Simulation summary

Compound; Space group; Case; Functional; Remark; Result
ordered RbTa₀.₅Nb₀.₅O₃; P4/mmm, tetragonal; -; PBEsol; doubtful; directionally averaged hole effective mass (harmonic mean) 1.415 m₀
SnHfSi₂O₈; Immm, orthorhombic; -; r²SCAN; -; directionally averaged hole effective mass (harmonic mean) 1.537 m₀
Lu₂Si₃O₉; P6₃/mcm, hexagonal; -; PBE; doubtful; directionally averaged hole effective mass (harmonic mean) 3.342 m₀
SnPt2S2Te3Se; -; sheet, +2.4% uniaxial strain along a shortest lattice vector, other dimensions held; vdW-DF-cx; -; directionally averaged hole effective mass (harmonic mean) 0.872 m₀
NbLiO₃; C2/m, monoclinic; -0.5% (001) biaxial strain; PBEsol; doubtful; directionally averaged hole effective mass (harmonic mean) 1.462 m₀
HgCs₂Te₂; Pbam, orthorhombic; -; r²SCAN; doubtful; directionally averaged hole effective mass (harmonic mean) 1.959 m₀
ScLa₃O₆; Cm, monoclinic; -; BLYP+D3(BJ)-ATM; doubtful; directionally averaged hole effective mass (harmonic mean) 2.284 m₀
Sc2GaAlO6; Cm; -; optB88-vdW; doubtful; directionally averaged hole effective mass (harmonic mean) 1.981 m₀
PbTiO3; P4mm; -; PBEsol; -; directionally averaged hole effective mass (harmonic mean) 0.467 m₀
β-Si₃N₄; -; at 10 GPa; PBEsol; -; directionally averaged hole effective mass (harmonic mean) 0.983 m₀
ordered Cd₀.₇₅Zn₀.₂₅S₀.₅Se₀.₅; Pm, monoclinic; -2.4% (001) biaxial strain; PBEsol; -; "directionally averaged hole effective mass (harmonic mean) 0.220 m₀; E_strain 9.759 meV atom⁻¹; average in-plane stress (σ_xx + σ_yy)/2 (tensile > 0) -2.461 GPa"
ordered Ca₀.₅Sr₀.₅HfO₃; Pmm2, orthorhombic; -; r²SCAN; doubtful; directionally averaged hole effective mass (harmonic mean) 1.900 m₀
PbGeSi₂O₈; P3m1, trigonal; -; r2SCAN+rVV10; -; directionally averaged hole effective mass (harmonic mean) 2.304 m₀
CsKH6SnO6; R3; +2% biaxial strain in the (0001) plane; GLLB-SC; doubtful; directionally averaged hole effective mass (harmonic mean) 3.106 m₀
ZrHf₂S₂Se₄; -; nanosheet, in-plane uniaxial ε = +2.25%, ⊥ shortest lattice translation, other dimensions kept constant; r²SCAN; -; "directionally averaged hole effective mass (harmonic mean) 0.229 m₀; E_strain 4.743 meV atom⁻¹; in-plane uniaxial stress (+ tensile, − compressive) 1.633 N/m"
ordered Mg₀.₆Cd₀.₄O; I4/mmm, tetragonal; -; PBEsol; -; directionally averaged hole effective mass (harmonic mean) 0.662 m₀